DFT results

bare AlN(10-10), etch step Br2(g) → Br (on 1 Al and 1 N) + Br (on 1 Al) (Br2 breaking its Br-Br bond), 0.93 nm² cell | r²SCAN+rVV10 | TS bond distance of the Br–Br bond cleaved in the reaction: 2.60 Å
bare rutile-phase TiO2(110) slab, etch step Br2(g) → Br (on 1 O) + Br (on 1 Ti) (Br2 breaking its Br-Br bond), 1.15 nm² slab cell | r²SCAN+rVV10 (remark: sensitive to the slab's thickness) | r‡(Br-Br), bond cleaved in the reaction: 3.04 Å | lower bound on the magnitude of the transition-state imaginary frequency: 79 cm^-1